Sn4Se5S3 (Cm) (-2% biaxial strain in the (010) plane) was studied in GGA-PBEsol (remark: doubtful), where its m$_h$* (harmonic average over directions) equals 0.628 m_0. TiSiC$_2$ (P6$_3$mc, #186) was studied in AM05+SOC, where its m$_h$* (harmonic average over directions) equals 0.575 m_0.